Task: estimate the RPBE on r2SCAN geometries result for a substitutional hafnium impurity at the zirconium site in zirconium nitride (space group #225) (Δμi ≤ 0 and vacancy E_f ≥ 0 as the only bounds on the rich limits, no limits from other compounds) (remark: not checked against measurements).
Answer: dissolution energy of Hf from bulk Hf (Zr-rich) -0.33 eV and dissolution energy of Hf from bulk Hf (N-rich) -2.30 eV

Q: What does r2SCAN+rVV10 give for one V adatom on free-standing monolayer h-BN with a Stone-Wales defect (transition state for permeation through the layer) (remark: the atom heals the defect)?
A: The sheet deformation energy is 0.87 eV.